Simulation summary

crystal  symmetry  method  result
Au<sub>4</sub>Sb  Imma, #74  DFT-r2SCAN  main component V<sub>zz</sub> of the EFG tensor at Sb -7.34 ×10²¹ V/m²; Sb-site field-gradient asymmetry parameter 0.24; modulus of the antimony nuclear quadrupole coupling e²Qq/h 96.3 MHz; highest ν<sub>NQR</sub>(Sb) 28.6 MHz
Rb<sub>3</sub>NaPb<sub>2</sub>F<sub>9</sub>  P-3m1, #164  DFT-r2SCAN  ρλ along the worst axis 818 ×10⁻¹⁶ Ω m²
KHg2AlS4  I222  r²SCAN+rVV10  Al–S nearest-neighbor distance 2.27 Å; Hg–S nearest-neighbor distance 2.38 Å; K–S nearest-neighbor distance 3.33 Å
Hf2Ni6Al  P-3m1  DFT-r2SCAN  interband imaginary permittivity ε″ at 3 eV 13; interband imaginary permittivity ε″ at 5 eV 7.2
Li<sub>2</sub>Mg<sub>3</sub>Au<sub>2</sub>Cd  P-4m2, #115  DFT-r2SCAN  number of 5d electrons per gold atom in filled states 9.8; centroid of the occupied Au 5d PDOS (E<sub>F</sub> = 0) -5.00 eV; number of 4d electrons per cadmium atom in filled states 10; centroid of the occupied Cd 4d PDOS (E<sub>F</sub> = 0) -9.16 eV
ordered Hf<sub>0.8</sub>Ti<sub>0.2</sub>Zn  P4/mmm, #123  DFT-r2SCAN  electronic density of states N(E<sub>F</sub>) with SO coupling 0.24 per eV per atom; binding energy per atom relative to free atoms (SOC included) 3.84 eV/atom
LaFe2B2  I4/mmm  DFT-r2SCAN  reflectance trough wavelength 620 nm; reflectance at the dip minimum 42 %
Hg<sub>2</sub>TcF<sub>5</sub>  C2/m, #12  r²SCAN+rVV10  magnitude of the Tc spin magnetic moment with spin-orbit coupling 1.81 Bohr magnetons; net μ<sub>spin</sub> (SOC) 3.23 μB per formula unit